Relaxed structures from a DFT study of SiFCH3 adsorbed on Co/Si-terminated CoSi2(110)

They can include metastable forms and reference structures, such as a clean host or a free molecule. Learned potentials proposed many of the starting structures, and made any amorphous part.

A slab (CCo30FH3Si61), relaxed in rev-vdW-DF2 with the first 54 atoms held:
96
Lattice="11.3475 0 0 -3.7825 10.6985 0 0 0 25" pbc="T T F"
Co 0 0 6
Si 6.935 0.446 6
Si 9.456 1.337 6
Co 5.043 1.783 6
Si 0.63 2.229 6
Si 3.152 3.12 6
Co -1.261 3.566 6
Si 5.674 4.012 6
Si 8.195 4.904 6
Co 3.783 5.349 6
Si -0.63 5.795 6
Si 1.891 6.687 6
Co -2.522 7.132 6
Si 4.413 7.578 6
Si 6.935 8.47 6
Co 2.522 8.915 6
Si -1.891 9.361 6
Si 0.63 10.253 6
Si 1.261 0.446 7.891
Co 8.195 0.892 7.891
Si 3.783 1.337 7.891
Si 6.304 2.229 7.891
Co 1.891 2.675 7.891
Si 8.826 3.12 7.891
Si 0 4.012 7.891
Co 6.935 4.458 7.891
Si 2.522 4.904 7.891
Si 5.043 5.795 7.891
Co 0.63 6.241 7.891
Si 7.565 6.687 7.891
Si -1.261 7.578 7.891
Co 5.674 8.024 7.891
Si 1.261 8.47 7.891
Si 3.782 9.361 7.891
Co -0.63 9.807 7.891
Si 6.304 10.253 7.891
Co 0 0 9.783
Si 6.935 0.446 9.783
Si 9.456 1.337 9.783
Co 5.043 1.783 9.783
Si 0.63 2.229 9.783
Si 3.152 3.12 9.783
Co -1.261 3.566 9.783
Si 5.674 4.012 9.783
Si 8.195 4.904 9.783
Co 3.783 5.349 9.783
Si -0.63 5.795 9.783
Si 1.891 6.687 9.783
Co -2.522 7.132 9.783
Si 4.413 7.578 9.783
Si 6.935 8.47 9.783
Co 2.522 8.915 9.783
Si -1.891 9.361 9.783
Si 0.63 10.253 9.783
Co 1.889 2.666 11.622
Co 0.618 6.232 11.618
Co 5.689 8.027 11.649
Si 1.252 0.443 11.703
Co 8.177 0.897 11.694
Si 3.787 1.333 11.704
Si 6.285 2.237 11.689
Si 8.839 3.128 11.698
Si -0.009 4.006 11.705
Co 6.939 4.461 11.668
Si 2.52 4.913 11.677
Si 5.032 5.8 11.686
Si 7.582 6.691 11.697
Si -1.271 7.578 11.692
Si 1.266 8.45 11.667
Si 3.781 9.357 11.679
Co -0.62 9.813 11.658
Si 6.309 10.261 11.693
Si 6.812 0.449 13.508
Si 9.498 1.36 13.504
Si 3.083 3.155 13.539
Si 5.637 4.015 13.514
Si 8.223 4.909 13.52
Si 1.843 6.673 13.549
Si 4.393 7.582 13.509
Si 6.948 8.477 13.528
Co 2.523 8.897 13.524
Si -1.879 9.364 13.534
Co -0.001 0.006 13.574
Co 4.966 1.851 13.622
Si 0.669 2.258 13.555
Co -1.252 3.576 13.58
Co 3.762 5.361 13.551
Si -0.579 5.826 13.554
Co -2.516 7.134 13.575
Si 0.564 10.122 13.62
Si 4.243 0.912 15.504
F 2.787 1.208 16.164
H 2.451 10.632 16.621
C 5.277 0.353 16.96
H 0.946 10.298 17.544
H 5.483 1.215 17.614

A slab (CCo30FH3Si61), relaxed in rev-vdW-DF2 with the first 54 atoms held:
96
Lattice="11.3475 0 0 -3.7825 10.6985 0 0 0 25" pbc="T T F"
Co 0 0 6
Si 6.935 0.446 6
Si 9.456 1.337 6
Co 5.043 1.783 6
Si 0.63 2.229 6
Si 3.152 3.12 6
Co -1.261 3.566 6
Si 5.674 4.012 6
Si 8.195 4.904 6
Co 3.783 5.349 6
Si -0.63 5.795 6
Si 1.891 6.687 6
Co -2.522 7.132 6
Si 4.413 7.578 6
Si 6.935 8.47 6
Co 2.522 8.915 6
Si -1.891 9.361 6
Si 0.63 10.253 6
Si 1.261 0.446 7.891
Co 8.195 0.892 7.891
Si 3.783 1.337 7.891
Si 6.304 2.229 7.891
Co 1.891 2.675 7.891
Si 8.826 3.12 7.891
Si 0 4.012 7.891
Co 6.935 4.458 7.891
Si 2.522 4.904 7.891
Si 5.043 5.795 7.891
Co 0.63 6.241 7.891
Si 7.565 6.687 7.891
Si -1.261 7.578 7.891
Co 5.674 8.024 7.891
Si 1.261 8.47 7.891
Si 3.782 9.361 7.891
Co -0.63 9.807 7.891
Si 6.304 10.253 7.891
Co 0 0 9.783
Si 6.935 0.446 9.783
Si 9.456 1.337 9.783
Co 5.043 1.783 9.783
Si 0.63 2.229 9.783
Si 3.152 3.12 9.783
Co -1.261 3.566 9.783
Si 5.674 4.012 9.783
Si 8.195 4.904 9.783
Co 3.783 5.349 9.783
Si -0.63 5.795 9.783
Si 1.891 6.687 9.783
Co -2.522 7.132 9.783
Si 4.413 7.578 9.783
Si 6.935 8.47 9.783
Co 2.522 8.915 9.783
Si -1.891 9.361 9.783
Si 0.63 10.253 9.783
Co 8.238 0.915 11.614
Co 6.894 4.431 11.615
Co 0.661 6.276 11.603
Co -0.662 9.774 11.604
Si 1.259 0.446 11.7
Si 3.774 1.296 11.708
Si 6.309 2.193 11.696
Co 1.891 2.677 11.703
Si 8.824 3.153 11.698
Si 0.007 4.055 11.706
Si 2.521 4.906 11.695
Si 5.041 5.79 11.68
Si 7.565 6.644 11.69
Si -1.274 7.543 11.699
Co 5.673 8.021 11.683
Si 1.271 8.507 11.698
Si 3.782 9.402 11.69
Si 6.306 10.253 11.678
Si 0.484 2.262 13.546
Si 3.304 3.075 13.549
Co 3.797 5.386 13.516
Si 4.312 7.645 13.527
Si 7.031 8.398 13.528
Co 7.544 10.653 13.516
Si 7.192 0.533 13.632
Si 9.461 1.429 13.591
Co 5.141 1.56 13.557
Co 9.997 3.779 13.56
Si 5.67 3.916 13.591
Si 7.944 4.812 13.63
Si -0.407 5.898 13.594
Si 1.903 6.778 13.552
Co 8.867 6.939 13.579
Co 2.477 9.109 13.577
Si -1.905 9.268 13.556
Si 0.4 10.145 13.605
Si 1.907 2.626 15.416
F 2.279 1.276 16.236
H 1.288 4.88 16.253
C 1.553 3.92 16.714
H 2.443 4.06 17.347
H 0.72 3.585 17.352

A slab (CCo30FH3Si61), relaxed in rev-vdW-DF2 with the first 54 atoms held:
96
Lattice="11.3475 0 0 -3.7825 10.6985 0 0 0 25" pbc="T T F"
Co 0 0 6
Si 6.935 0.446 6
Si 9.456 1.337 6
Co 5.043 1.783 6
Si 0.63 2.229 6
Si 3.152 3.12 6
Co -1.261 3.566 6
Si 5.674 4.012 6
Si 8.195 4.904 6
Co 3.783 5.349 6
Si -0.63 5.795 6
Si 1.891 6.687 6
Co -2.522 7.132 6
Si 4.413 7.578 6
Si 6.935 8.47 6
Co 2.522 8.915 6
Si -1.891 9.361 6
Si 0.63 10.253 6
Si 1.261 0.446 7.891
Co 8.195 0.892 7.891
Si 3.783 1.337 7.891
Si 6.304 2.229 7.891
Co 1.891 2.675 7.891
Si 8.826 3.12 7.891
Si 0 4.012 7.891
Co 6.935 4.458 7.891
Si 2.522 4.904 7.891
Si 5.043 5.795 7.891
Co 0.63 6.241 7.891
Si 7.565 6.687 7.891
Si -1.261 7.578 7.891
Co 5.674 8.024 7.891
Si 1.261 8.47 7.891
Si 3.782 9.361 7.891
Co -0.63 9.807 7.891
Si 6.304 10.253 7.891
Co 0 0 9.783
Si 6.935 0.446 9.783
Si 9.456 1.337 9.783
Co 5.043 1.783 9.783
Si 0.63 2.229 9.783
Si 3.152 3.12 9.783
Co -1.261 3.566 9.783
Si 5.674 4.012 9.783
Si 8.195 4.904 9.783
Co 3.783 5.349 9.783
Si -0.63 5.795 9.783
Si 1.891 6.687 9.783
Co -2.522 7.132 9.783
Si 4.413 7.578 9.783
Si 6.935 8.47 9.783
Co 2.522 8.915 9.783
Si -1.891 9.361 9.783
Si 0.63 10.253 9.783
Co 0.626 6.235 11.61
Co -0.641 9.799 11.616
Si 1.252 0.445 11.692
Co 8.209 0.892 11.654
Si 3.785 1.318 11.666
Si 6.303 2.221 11.678
Co 1.9 2.68 11.657
Si 8.832 3.125 11.692
Si -0.007 4.013 11.704
Co 6.919 4.463 11.701
Si 2.519 4.9 11.702
Si 5.023 5.803 11.689
Si 7.579 6.695 11.697
Si -1.267 7.574 11.703
Co 5.678 8.025 11.671
Si 1.258 8.475 11.679
Si 3.77 9.362 11.688
Si 6.322 10.256 11.697
Si 6.901 0.439 13.506
Si 9.478 1.349 13.524
Co 5.037 1.765 13.521
Si 0.646 2.233 13.535
Si 5.541 4.01 13.493
Si 8.254 4.933 13.497
Si 4.371 7.571 13.513
Si 6.968 8.477 13.518
Co 0.008 0.002 13.575
Si 3.084 3.002 13.627
Co -1.256 3.574 13.573
Co 3.7 5.409 13.62
Si -0.579 5.83 13.557
Si 1.8 6.705 13.56
Co -2.51 7.146 13.576
Co 2.5 8.916 13.55
Si -1.833 9.395 13.558
Si 0.581 10.233 13.555
Si 3.02 4.496 15.532
H 0.599 4.71 16.082
F 4.191 4.04 16.563
C 1.536 4.677 16.653
H 1.627 5.61 17.233
H 1.513 3.832 17.358

A slab (CCo30FH3Si61), relaxed in rev-vdW-DF2 with the first 54 atoms held:
96
Lattice="11.3475 0 0 -3.7825 10.6985 0 0 0 25" pbc="T T F"
Co 0 0 6
Si 6.935 0.446 6
Si 9.456 1.337 6
Co 5.043 1.783 6
Si 0.63 2.229 6
Si 3.152 3.12 6
Co -1.261 3.566 6
Si 5.674 4.012 6
Si 8.195 4.904 6
Co 3.783 5.349 6
Si -0.63 5.795 6
Si 1.891 6.687 6
Co -2.522 7.132 6
Si 4.413 7.578 6
Si 6.935 8.47 6
Co 2.522 8.915 6
Si -1.891 9.361 6
Si 0.63 10.253 6
Si 1.261 0.446 7.891
Co 8.195 0.892 7.891
Si 3.783 1.337 7.891
Si 6.304 2.229 7.891
Co 1.891 2.675 7.891
Si 8.826 3.12 7.891
Si 0 4.012 7.891
Co 6.935 4.458 7.891
Si 2.522 4.904 7.891
Si 5.043 5.795 7.891
Co 0.63 6.241 7.891
Si 7.565 6.687 7.891
Si -1.261 7.578 7.891
Co 5.674 8.024 7.891
Si 1.261 8.47 7.891
Si 3.782 9.361 7.891
Co -0.63 9.807 7.891
Si 6.304 10.253 7.891
Co 0 0 9.783
Si 6.935 0.446 9.783
Si 9.456 1.337 9.783
Co 5.043 1.783 9.783
Si 0.63 2.229 9.783
Si 3.152 3.12 9.783
Co -1.261 3.566 9.783
Si 5.674 4.012 9.783
Si 8.195 4.904 9.783
Co 3.783 5.349 9.783
Si -0.63 5.795 9.783
Si 1.891 6.687 9.783
Co -2.522 7.132 9.783
Si 4.413 7.578 9.783
Si 6.935 8.47 9.783
Co 2.522 8.915 9.783
Si -1.891 9.361 9.783
Si 0.63 10.253 9.783
Co 1.902 2.682 11.616
Co 0.634 6.247 11.611
Si 1.258 0.465 11.666
Co 8.181 0.891 11.655
Si 3.791 1.338 11.692
Si 6.287 2.226 11.697
Si 8.838 3.119 11.687
Si 0.002 4.007 11.679
Co 6.931 4.457 11.671
Si 2.529 4.907 11.703
Si 5.03 5.787 11.697
Si 7.585 6.679 11.69
Si -1.259 7.582 11.702
Co 5.689 8.019 11.7
Si 1.268 8.469 11.703
Si 3.777 9.356 11.692
Co -0.639 9.802 11.657
Si 6.305 10.26 11.678
Co 0.006 0.018 13.521
Si 6.912 0.434 13.523
Si 9.49 1.345 13.505
Si 5.641 4.005 13.518
Si 8.237 4.91 13.514
Si 4.355 7.55 13.497
Si 7.066 8.472 13.493
Si 0.615 10.249 13.536
Co 5.035 1.781 13.574
Si 0.679 2.249 13.554
Si 3.093 3.087 13.558
Co -1.239 3.566 13.55
Co 3.771 5.336 13.576
Si -0.54 5.777 13.56
Si 1.84 6.652 13.555
Co -2.439 7.074 13.62
Co 2.517 8.907 13.572
Si -1.824 9.479 13.625
Si -1.757 7.986 15.531
H 0.666 7.771 16.07
C -0.267 7.814 16.647
F -2.927 8.443 16.564
H -0.357 6.889 17.24
H -0.236 8.668 17.34
